Simulation summary

rev-vdW-DF2 gives the band of the skeletal bend at CH bonded to two C and Hf (mixed with the bend of CH bonded to two C and Hf; skeletal bend at Hf bonded to five C and three O; the higher in wavenumber of 2 such; 2 modes per cell) at the reacting site after the step O-Hf(C5H5)(NMe2)(OH)* + H2O → O-Hf(C5H5)(OH)2* + HNMe2 (earlier: HfCp(NMe2)3 binds at O-H and loses NMe2 as HNMe2, then H2O replaces the grafted group's NMe2 with OH, releasing HNMe2) on hydroxylated α-cristobalite SiO2(101) (single silanols, 4.9 OH/nm²) (1.6 nm² cell) (remark: such values missed their lab check in r2SCAN+rVV10; the product may have lower forms) a harmonic vibrational frequency (intensity-weighted average) of 834 cm^-1.